| Compound | Symmetry | Case | Method | Result |
|---|---|---|---|---|
| O2Si | P6522, hexagonal | ε_[0001] = +1.5%, uniaxial | r2SCAN | E_strain 1.203 meV/atom; uniaxial normal stress (compression negative) 1.458 GPa |
| MgOS | R3m, rhombohedral | (0001) biaxial strain, ε = -0.8% | optB86b-vdW | E_strain 1.072 meV/atom; average in-plane stress (tensile positive) -1.296 GPa |
| Nb | Im-3m, cubic | +2% biaxial (001) strain at constant perpendicular cell length | MEAM (force field) | E_strain 16.38 meV/atom; average in-plane stress (tensile positive) 6.978 GPa |
| wurtzite AlAs | - | (0001) biaxial strain, ε = -3% | r2SCAN | E_strain 24.22 meV/atom; average in-plane stress (tensile positive) -5.834 GPa |
| SeTeW | P3m1, trigonal | (0001) biaxial strain, ε = -1.2% | PBE+rVV10L | E_strain 4.173 meV/atom; average in-plane stress (tensile positive) -2.388 GPa |
| ordered SnS1.25Se0.75 | R3m, rhombohedral | (0001) biaxial strain, ε = +1.6% | LDA | E_strain 3.559 meV/atom; average in-plane stress (tensile positive) 1.510 GPa |
| ScGaGeSiO7 | P1 | -2% biaxial strain in the (001) plane | PBEsol | E_strain 6.774 meV/atom; average in-plane stress (tensile positive) -4.876 GPa |
| barium zirconium titanium oxide Ba3ZrTi2O9 | P4mm, tetragonal | -3.6% biaxial (001) strain at constant perpendicular cell length | PBEsol | E_strain 48.98 meV/atom; average in-plane stress (tensile positive) -17.29 GPa |